Calculated properties

* La2MnZrS6 in P21/c: r2SCAN meta-GGA magnetic moment 0.0 μ_B/atom
* Fe2NiRh in Pmmm: r2SCAN meta-GGA m(Fe) 3.25 Bohr magnetons, m(Ni) 0.91 Bohr magnetons, m(Rh) 0.88 Bohr magnetons